An ordered monolayer of the phosphonic acid C8H19O3P (R-PO(OH)2 → RPO3H* + ½ H2, R = octyl) on bare (100)-oriented copper surface (coverage 4.51 molecules nm⁻², 2 per surface cell) was studied in rev-vdW-DF2 (remark: this kind of calculation missed its lab check; such tilts were far too large), where its mean chain tilt from the substrate normal equals 38 °.